Within r2SCAN meta-GGA, SrZn4Si2 (Cmmm) is found to have an intraband plasma frequency of 5.39 eV, a root-mean-square Fermi velocity of 9.39 ×10⁵ m/s, a product of resistivity and mean free path of 16.8 ×10⁻¹⁶ Ω m², a lowest plasma frequency ω<sub>p</sub> of 4.78 eV, a largest principal plasma frequency of 5.80 eV and a resistivity–mean free path product along the best axis of 15.6 ×10⁻¹⁶ Ω m².
Within r2SCAN meta-GGA, ZrRhSi (P2<sub>1</sub>/m, monoclinic) is found to have a Re(ε) at 633 nm of 8.2 and an imaginary part of the dielectric constant at a wavelength of 633 nm of 24.
Rb3PbCr2Cl9 (C2) was studied in HSE06 hybrid DFT, where its computed direct band gap equals 2.51 eV and its computed band-gap energy (incl. SOC) equals 2.38 eV.
Within r2SCAN meta-GGA, SrRh<sub>2</sub>InSi (P4/nmm, tetragonal) is found to have a shear modulus G of 44.9 GPa, a Young's modulus of elasticity of 119 GPa, a transverse contraction ratio of 0.33, a D<sub>calc</sub> of 7.46 g cm⁻³, a bulk modulus B of 115 GPa and an A<sub>U</sub> of 0.11.